| compound | space group | functional | remark | formation energy [eV/atom] |
|---|---|---|---|---|
| Nb2Pd2LiAg | Amm2 | WC | - | 0.01 |
| SnZrI5Cl | P1 | PBEsol | - | -1.05 |
| Pt4S5Se3 | Pm | rVV10 | - | -0.42 |
| InGa2Al2P3Sb2 | Cm | PBEsol | - | -0.26 |
| Se2F | C2/m | PET-MAD-S 1.6+D3(BJ) (machine-learned potential) | - | -0.61 |
| BaCa2I6 | P-31m | r²SCAN | - | -2.07 |
| BaSr4N2S2 | C2/m | MACE-MPA-0 (machine-learned potential) | - | -1.16 |
| ScTiRh4Ge4 | Cmmm | r2SCAN+SOC | doubtful: it includes the strain energy of another functional's geometry | -0.64 |
| Ga2AlPTe3 | Cm | SCAN | doubtful: it includes the strain energy of another functional's geometry | -0.40 |
| SnZn4Se5 | I-4 | r2SCAN+SOC | - | -0.65 |
| PbZnBr2I2 | C2/m | HSE06+D3(BJ) | - | -1.02 |
| PbSi2Ge3 | Imm2 | r²SCAN | - | 0.13 |
| W2V4C5Si | P3m1 | optB88-vdW | doubtful: it includes the strain energy of another functional's geometry | -0.21 |
| Ti3VAl2C2 | P3m1 | r²SCAN | - | -0.77 |
| TiAu2 | I4/mmm | r2SCAN+rVV10 | - | -0.49 |
| NBT (NaBiTi2O6) | Pmm2 | vdW-DF | doubtful: it includes the strain energy of another functional's geometry | -2.69 |
| VAu | P21/m | optB88-vdW | doubtful: it includes the strain energy of another functional's geometry | -0.02 |
| GaAl2BP4 | Pmm2 | PBEsol | - | -0.36 |
| TeCl | C2/m | r2SCAN+D3(BJ)-ATM | - | -0.47 |
| ZrAuIn | P-6m2 | r2SCAN+SOC | doubtful: the cell's symmetry or starting geometry may have kept it from a lower structure | -0.51 |
| Ti2SiC | P4/mmm | PBEsol | - | -0.27 |
| Ca5Sb2OTe | P4/mmm | r²SCAN | - | -1.86 |
| V3In | Cmmm | SCAN | doubtful: it includes the strain energy of another functional's geometry | 0.12 |
| Li6TePo2 | Immm | r2SCAN+D3(BJ)-ATM | doubtful: it includes the strain energy of another functional's geometry | -1.07 |